Computed values

* ordered Ca0.5Sr0.5SnO3 (P4/mmm, tetragonal): AM05 mean atomic volume 13.5 Å³ per atom
* FeCoC2O6 (R-3): SevenNet-l3i5 (machine-learned potential) mean atomic volume 9.9 Å³ per atom